BaLuGaSe₄ (Pnma) / r²SCAN+rVV10 / total magnetic moment per atom: 0.00 Bohr magnetons per atom
LiRhSiO₄ (Pnma) / r²SCAN / elastic shear modulus: 87 GPa / E-modulus: 219 GPa